1. Ba₂LuPO₆ [Fm3̄m, #225]: DFT-LDA calculated minimum direct band gap 4.745 eV
2. ordered Ga₀.₅Al₀.₅P₀.₇₅Sb₀.₂₅ [C2, #5], at 1.5 gigapascals: r2SCAN meta-GGA minimum optical phonon frequency ω_min at the Γ point (imaginary modes negative) 96.04 cm⁻¹
3. CdInSbTe [R3m, #160]: r2SCAN meta-GGA V/N 35.3 Å3/atom
4. TiMoGeC₃ [P3m1, #156], -1.6% equibiaxial strain in (0001): PET-MAD-S 1.6 (machine-learned potential) V/N 12.4 Å3/atom
5. Zr-Zn-Ga compound ZrZn₅Ga [P4/mmm, #123]: GGA-PBEsol bulk modulus B0 84 GPa
6. Nb-Ni-Cd compound NbNiCd [F4̄3m, #216]: DFT-LDA calculated energy band gap 0.00 eV
7. ZrSiC2 [Pmn21]: GGA-PBEsol minimum optical phonon frequency ω_min at the Γ point (imaginary modes negative) 131.8 cm⁻¹
8. Cu₂AlBSe₄ [I4̄, #82], uniaxial strain ∥ [001]: -3%: HSE06 hybrid DFT V/N 19.3 Å3/atom
9. ordered Cs₀.₅Na₀.₅MgAs [P4mm, #99]: GGA-PBEsol ΔHf -0.62 eV per atom
10. Sc₂SiGeO₇ [Cm, #8]: r2SCAN meta-GGA total (electronic + ionic) dielectric constant 10.7
11. Hf-Zr-Mo-Co compound HfZrMoCo [P4mm, #99], fixed HfZrMoRh cell: MS-B86bl magnetization M 0.12 μB/atom
12. ThOHCl [R-3m]: DFT-LDA calculated energy band gap 3.51 eV
13. LaAlSi [I41md]: DFT-LDA (remark: doubtful: it includes the strain energy of another functional's geometry) ΔHf -0.69 eV per atom
14. ZnHfN₂ (zinc hafnium nitride) [P3m1, #156], uniaxial strain ∥ [0001]: +1.5%: DD-r²SCANH calculated energy band gap 3.42 eV
15. AgCuBi [C2/m]: HSE06 hybrid DFT electronic DOS in a window of about ±0.2 eV centered on the Fermi energy 0.337 states/eV per atom
16. Ba₂CuAgO₃ (barium copper silver oxide) [Cm, #8]: r²SCAN+D4 (remark: doubtful) harmonic mean of the directional hole effective masses 3.777 mₑ
17. Ta-Ti-Ni-Al compound Ta₂TiNi₆Al₃ [Immm, #71]: HSE06 hybrid DFT ΔHf -0.53 eV per atom
18. YInO3 [Pnma], +0.75% shear strain between [001] and [010]: r2SCAN meta-GGA minimum optical phonon frequency ω_min at the Γ point (imaginary modes negative) 46.83 cm⁻¹, mean electronic dielectric constant ε∞ 4.222, orientationally averaged refractive index in the long-wavelength limit 2.055
19. Ti2Bi [I4/mmm], +3% biaxial strain in the (100) plane: HSE06 hybrid DFT V/N 20.3 Å3/atom
20. BaCo₂F₆ (barium cobalt fluoride) [P3̄1m, #162], uniaxial strain ∥ [112̄0]: +0.8%: r²SCAN0 largest atomic spin magnetic moment 2.818 Bohr magnetons
21. La-Pd-Ga-Al compound LaPdGaAl₂ [Imm2, #44]: GGA-PBEsol ρ(300 K) 26.8 micro-ohm cm
22. Ta3W5 [Im-3m]: GGA-PBEsol isotropic Poisson ratio (VRH) 0.326, longitudinal sound velocity vl (polycrystalline) 4.779 km s⁻¹, vt (polycrystal) 2.428 km s⁻¹, Debye temperature derived from elastic moduli 319.8 K
23. Mo-Ir-Rh compound Mo₂IrRh [P4/mmm, #123], +1.6% equibiaxial strain in (001): optB88-vdW electronic DOS in a window of about ±0.2 eV centered on the Fermi energy 0.559 states/eV per atom, Fermi-surface average of vF 6.565 10⁵ m/s, strain-induced change in total energy 11.02 meV atom⁻¹, average of the two in-plane principal stresses (tension taken as positive) 7.478 GPa
24. Sr₂AgCuO₄ (strontium silver copper oxide) [C2/m, #12]: WC (remark: doubtful: it includes the strain energy of another functional's geometry) ΔHf -1.62 eV per atom
25. MgCd₅Te₆ (magnesium cadmium telluride) [C222, #21], shear strain of +4.5% between the [010] and [001] directions: r2SCAN meta-GGA strain-induced change in total energy 4.348 meV atom⁻¹, shear stress τ 0.885 GPa
26. SrCoO₆Br [P312, #149], fixed SrCoO₆I cell: PET-OMat-S (machine-learned potential) (remark: without LO-TO splitting) top zone-centre optical mode 636 cm⁻¹
27. Rb₂Sc₂F₄Br₃Cl [I4mm, #107], -3% equibiaxial strain in (001): GLLB-SC calculated energy band gap 6.40 eV
28. SrCa4Mg [P4/mmm]: WC V/N 39.2 Å3/atom
29. Pt-Pd compound PtPd₅ [P6̄m2, #187]: rVV10 electronic DOS in a window of about ±0.2 eV centered on the Fermi energy 2.467 states/eV per atom
30. HfZrNbN₃ (hafnium zirconium niobium nitride) [P6̄m2, #187]: HISS calculated energy band gap 0.00 eV
31. Sc-Rh-Pt compound ScRhPt₂ [P4/mmm, #123]: HSE06 hybrid DFT calculated energy band gap 0.00 eV
32. AlBN₂ [P4̄m2, #115], at 4 gigapascals: r2SCAN meta-GGA V/N 7.9 Å3/atom